DFT results

r2SCAN gives monoclinic In-Al compound In2Al in #11 a cell volume per atom of 23.1 Å³/atom. r2SCAN predicts that the (01-11) facet of hexagonal La2O3 has an IP of 5.01 eV. r2SCAN gives orthorhombic nickel gold boride NiAuB in #63 a volumetric mass density of 13.26 g/cm^3, a decomposition energy ΔEd (compound minus competing phases) of 7 meV atom⁻¹, a cohesive energy Ec of 4.91 eV atom⁻¹ and a DOS at the Fermi level of 0.27 per eV per atom. HSE06 gives orthorhombic nickel cobalt oxide Ni3CoO4 in #65 a calculated energy band gap of 3.83 eV. r2SCAN+rVV10 gives monoclinic AgC2Sb in #9 a net magnetic moment μ of 0.00 μ_B/atom. r2SCAN predicts that the (001) facet of orthorhombic yttrium copper telluride Y3CuTe5 in #63 has a surface energy γ of 0.39 J/m^2. a search for other structures (r2SCAN, from learned potentials' guesses) predicts that hexagonal Ca-Ni compound Ca3Ni5 in #194 has an energy above this phase of the most stable alternative polymorph from a structure search of -8 meV atom⁻¹. HSE06+D3 gives Ga3CrTe6 in P-31m a net magnetic moment μ of 0.00 μ_B/atom.